DFT results

Crystal	Symmetry	Case	Theory	Remark	Result
ordered Mg0.5Zn0.5Te0.25Se0.75	Fmm2	-	DFT (PBE)	-	hole mass (harmonic mean over directions) 0.339 m_e; shear modulus (Hill average) 19.11 GPa; Young's modulus (Hill average) 50.48 GPa; Poisson's ratio (Hill average) 0.321; longitudinal speed of sound in a polycrystal 4.146 km/s
ordered InSe0.5S0.5	Pmn21	-	RPBE+D3	-	hole mass (harmonic mean over directions) 0.431 m_e
Sn2AsF	Pmn21	-	optB88-vdW	doubtful	hole mass (harmonic mean over directions) 0.593 m_e
demicheleite-(Br) (BiSBr)	Pnma	uniaxial strain ∥ [001]: -1.2%	PBE+D3(BJ)	-	hole mass (harmonic mean over directions) 0.869 m_e; energy relative to the unstrained cell 0.320 meV/atom; uniaxial stress, positive in tension -0.270 GPa
WMoSe4	P-6m2	-	PBE+D3(BJ)	-	hole mass (harmonic mean over directions) 0.878 m_e
MgSiP2	Pna21	-	DFT-LDA	-	hole mass (harmonic mean over directions) 0.436 m_e
InGaSTe	Pmn21	-1.5% uniaxial strain along [100]	revPBE+D3(BJ)	-	hole mass (harmonic mean over directions) 0.379 m_e
β-NaS	P63/mmc	+2% biaxial strain in the (0001) plane	r2SCAN meta-GGA	doubtful	hole mass (harmonic mean over directions) 1.056 m_e
ordered LiBr0.75Cl0.25	Pm-3m	-	r2SCAN meta-GGA	-	hole mass (harmonic mean over directions) 0.979 m_e
ordered SnS0.5Se0.25Te0.25	Pm	under biaxial strain of -1% in the (100) plane	rev-vdW-DF2	-	hole mass (harmonic mean over directions) 0.521 m_e; energy relative to the unstrained cell 0.857 meV/atom; mean in-plane stress, positive in tension -0.482 GPa
Ba3Ti2SnO9	Cmmm	under biaxial strain of +1% in the (001) plane	DFT (PBE)	-	hole mass (harmonic mean over directions) 1.233 m_e; energy relative to the unstrained cell 2.233 meV/atom; mean in-plane stress, positive in tension 2.800 GPa
pyrochlore La2Ti2O7	Fd-3m	+2% biaxial strain in the (001) plane	DFT (PBE)	-	hole mass (harmonic mean over directions) 0.662 m_e; energy relative to the unstrained cell 9.046 meV/atom; mean in-plane stress, positive in tension 5.640 GPa
ordered Na3.5Li0.5B2O5	P1	-	DFT (PBE)	doubtful	hole mass (harmonic mean over directions) 6.712 m_e
GeHfO4	P21/m	uniaxial strain ∥ [100]: +3%	DFT (PBEsol)	doubtful	hole mass (harmonic mean over directions) 2.992 m_e
ZrTi2GeO8	Cm	strained +3% in shear between [100] and [010]	DFT-LDA	doubtful	hole mass (harmonic mean over directions) 2.354 m_e
Si2GeO6	C222	+1.6% uniaxial strain along [100]	DFT (PBE)	doubtful	hole mass (harmonic mean over directions) 2.857 m_e
anatase-type SnO2	I41/amd	under biaxial strain of -3% in the (100) plane	DFT (PBEsol)	doubtful	hole mass (harmonic mean over directions) 2.438 m_e
ordered Cd0.5Zn0.5SnO3	R3	uniaxial strain ∥ [0001]: +1.5%	DFT (PBEsol)	-	hole mass (harmonic mean over directions) 2.387 m_e; energy relative to the unstrained cell 1.104 meV/atom; uniaxial stress, positive in tension 2.123 GPa
MgGeO3	Cm	uniaxial strain ∥ [100]: +0.5%	r2SCAN meta-GGA	doubtful	hole mass (harmonic mean over directions) 4.066 m_e
Ag5BiS4	Cmc21	-	DFT (PBEsol)	-	hole mass (harmonic mean over directions) 0.988 m_e
HfSi5N8	Pm	-	r2SCAN meta-GGA	-	hole mass (harmonic mean over directions) 1.194 m_e
ordered SnS1.5Se0.5	Cm	-	BLYP+D3(BJ)	-	hole mass (harmonic mean over directions) 1.052 m_e
NaMnAs	P4/nmm	+1.2% biaxial strain in the (110) plane	DFT-LDA	doubtful: the gap is so narrow that the bands may be inverted	hole mass (harmonic mean over directions) 0.361 m_e
BaSr2MgGe2O8	P-3m1	-	GLLB-SC	doubtful	hole mass (harmonic mean over directions) 2.115 m_e